At the r2SCAN level, TaV7 in I4/mmm, #139 (at 8 GPa) shows a V/N of 13 Å^3/atom. At the PBEsol level, Ag4Si2TeSe5 in Cm, #8 shows a V/N of 25 Å^3/atom. According to r2SCAN, MgGeP2 in Fdd2, #43 has a V/N of 22 Å^3/atom. At the PBEsol level, HfZrSn2S8 in C2/m, #12 (-2.4% biaxial strain in the (001) plane) shows a V/N of 22 Å^3/atom.